First-principles data

Within r2SCAN+rVV10, a 6-atom Pt cluster on a free monolayer of MoS2, with one top S in 16 missing (lowest flat-lying form) (remark: the flat form isn't level) is found to have a shortest Pt-Pt bond length in the cluster of 2.51 Å, a d_min to surface S of 2.22 Å, a Σq_Bader over the cluster atoms of -0.32 e, a net Hirshfeld spin moment of the cluster of 1.8 μ_B and a cluster–support adhesion energy, E_adh (gas-phase cluster fixed in the adsorbed geometry as reference, positive for binding) of 8.38 eV.
platinum cluster containing 5 atoms, supported on silver(111) (most stable isomer not lying flat on the surface) was studied in r2SCAN+rVV10, where its shortest Pt-Pt bond length in the cluster equals 2.60 Å, its d_min to surface Ag equals 2.68 Å, its Σq_Bader over the cluster atoms equals -0.75 e, its net Hirshfeld spin moment of the cluster equals 2.7 μ_B and its cluster–support adhesion energy, E_adh (gas-phase cluster fixed in the adsorbed geometry as reference, positive for binding) equals 8.29 eV.
platinum cluster containing 4 atoms, supported on iridium(111) (most stable isomer not lying flat on the surface) was studied in r2SCAN+rVV10, where its shortest Pt-Pt bond length in the cluster equals 2.51 Å, its d_min to surface Ir equals 2.53 Å, its Σq_Bader over the cluster atoms equals -0.42 e, its net Hirshfeld spin moment of the cluster equals 0.0 μ_B and its cluster–support adhesion energy, E_adh (gas-phase cluster fixed in the adsorbed geometry as reference, positive for binding) equals 11.80 eV.
the GaN(10-10)-supported Pt_2 cluster (bare support) (most stable isomer not lying flat on the surface) was studied in r2SCAN+rVV10, where its shortest Pt-Pt bond length in the cluster equals 2.33 Å, its d_min to surface N equals 2.04 Å, its Σq_Bader over the cluster atoms equals -0.15 e, its net Hirshfeld spin moment of the cluster equals 1.9 μ_B and its cluster–support adhesion energy, E_adh (gas-phase cluster fixed in the adsorbed geometry as reference, positive for binding) equals 3.33 eV.
an adsorbed Pt5 cluster on otherwise adsorbate-free wurtzite ZnO(10-10) (most stable isomer not lying flat on the surface) was studied in r2SCAN+rVV10, where its shortest Pt-Pt bond length in the cluster equals 2.48 Å, its d_min to surface O equals 2.06 Å, its Σq_Bader over the cluster atoms equals -0.09 e, its net Hirshfeld spin moment of the cluster equals 0.1 μ_B and its cluster–support adhesion energy, E_adh (gas-phase cluster fixed in the adsorbed geometry as reference, positive for binding) equals 7.38 eV.
Within r2SCAN+rVV10, Pt 5-atom cluster supported on TiN(111) with a complete O layer occupying the next layer of N sites (lowest-energy flat-lying configuration) (remark: an idealized termination; the flat form isn't level) is found to have a shortest Pt-Pt bond length in the cluster of 2.49 Å, a d_min to surface O of 2.06 Å, a Σq_Bader over the cluster atoms of 0.57 e, a net Hirshfeld spin moment of the cluster of 0.4 μ_B and a cluster–support adhesion energy, E_adh (gas-phase cluster fixed in the adsorbed geometry as reference, positive for binding) of 2.48 eV.
Within GGA-PBEsol, Pt_6 on clean Ta-terminated θ-TaN(0001) (lowest-energy flat-lying configuration) is found to have a shortest Pt-Pt bond length in the cluster of 2.82 Å, a d_min to surface Ta of 2.54 Å, a Σq_Bader over the cluster atoms of -4.52 e, a net Hirshfeld spin moment of the cluster of 0.0 μ_B and a cluster–support adhesion energy, E_adh (gas-phase cluster fixed in the adsorbed geometry as reference, positive for binding) of 28.52 eV.
a 5-atom Pt cluster on bare α-Al2O3(0001) (lowest heaped or upright form) was studied in r2SCAN+rVV10, where its shortest Pt-Pt bond length in the cluster equals 2.43 Å, its d_min to surface O equals 2.11 Å, its Σq_Bader over the cluster atoms equals -0.64 e, its net Hirshfeld spin moment of the cluster equals 0.0 μ_B and its cluster–support adhesion energy, E_adh (gas-phase cluster fixed in the adsorbed geometry as reference, positive for binding) equals 6.87 eV.